Computed values

When PdMg₄Ca₇O₁₂ (Cm) (NM calculation) is calculated with PBE0, the ΔE_f is -2.6 eV per atom. When ZnAl2O4 spinel (Fd-3m) is calculated with r²SCAN0, the computed band-gap energy is 7.3 eV. We ran the study of a defect (r²SCAN+rVV10, against HSE06's band edges) on a Coᵢ center in HgMg₂Te₃ (Cc) and found that its mid-gap defect formation energy in the most favourable chemical-potential limit is 1.67 eV and its formation energy of the interstitial with the Fermi level at midgap, referenced to the pure element is 1.67 eV. When the (110) surface plane of Ga₈SbAs₇ (F-43m) is calculated with r2SCAN, the non-dissociative CH₄ adsorption energy with the r2SCAN functional is -0.09 eV. When Pt3Rh2Se10 (P-3m1) is calculated with r²SCAN+rVV10, the shear modulus μ is 29 GPa and the Young's modulus is 75 GPa. We ran r²SCAN (on a learned potential's structures, which DFT didn't relax again where its forces were small, with any size correction from that potential's own relaxations) on ReO3-type AlF₃ and found that its migration barrier E_m for 3D F diffusion by the vacancy mechanism is 0.579 eV. When CoFe₆Si (R-3m) is calculated with r2SCAN, the maximum magnetic moment on an individual atom is 2.84 Bohr magnetons, the saturation magnetization is 2.16 T, the absolute DOS spin polarization at E_F is 20 % and the FM stabilisation energy against the most favourable competing order is 157 meV per magnetic atom. When Ni₂Sc₆Ge (Immm) is calculated with r2SCAN, the average formation energy E_f for a vacancy set is 1.10 eV. When ScZn2Ge2 (P-3m1) is calculated with r2SCAN, the net magnetization is 0.0 Bohr magnetons per atom. When ScBO3 (R-3c) is measured, the density is 3.45 g/cm³ (calcite type). We ran r²SCAN+U on calcite-type ScBO₃ (R-3c) and found that its ρ_calc is 3.44 g cm⁻³ and its energy above the convex hull of competing phases is -18 meV atom⁻¹. We ran r²SCAN+rVV10 on the (100) surface of Nb2O2(Se2O5)(SeO3)2 (Pc) and found that its surface energy per unit area is 0.6 J/m^2. When the (120) surface plane of CdMg₄Te₅ (I-4) (against: water) is calculated with band alignment in G0W0 (on r²SCAN's bands), the E_vac − E_VBM at the G0W0 level is 7.06 eV, the electron affinity χ at the G_0W_0 level is 3.43 eV, the G₀W₀ band-edge margin for HER at pH 7 is 0.60 eV, the hole driving force for water oxidation (G0W0, pH 7) is 1.80 eV and the limiting driving force for water splitting at pH 7 on the most stable surface (G0W0) is 0.60 eV. We ran HSE06 on Pa₂Pr₂O₇ (Fd-3m) (remark: 4f levels left out) and found that its computed E_g^dir is 1.03 eV. When Mg2InN (P63/mmc) is calculated with HSE06, the ρ_calc is 4.31 g cm⁻³ and the energy above the convex hull of competing phases is 51 meV atom⁻¹. When Ca3ZnFe12Ti16O48 (P1) is calculated with r²SCAN+U (remark: the magnetic order is undecided), the net magnetization is 0.6 Bohr magnetons per atom. We ran r2SCAN on the (001) surface plane of RhSbAs (P2₁/c) and found that its surface energy per unit area is 1.1 J/m^2.